Simulation summary

Q: What does r²SCAN+rVV10 give for the etch step (*O)3Si(NH2) + HCl(g) → (*O)2SiCl(NH2) + *OH (HCl breaking the Si-O back bond) on hydroxylated (101) face of α-cristobalite (SiO2) bearing 4.9 Q³ silanols per nm² (1.63 nm² cell) (remark: not checked against measurements; a proton is already shared or passed in the adsorbed state)?
A: The binding energy of the reactant to the surface (negative if bound) is -0.87 eV.